When a Zn dopant on a Ga site in scandium indium gallium nitride (ScInGaN₃) in P3m1 (1 in 4) is calculated with r2SCAN (remark: doubtful: it includes the strain energy of another functional's geometry), the substitution energy is 1.6 eV.